Simulation summary

optB88-vdW run on hexagonal Au2Zn3Sn2 (#194) finished: density of states within about 0.4 eV of the Fermi level = 0.326 states/eV per atom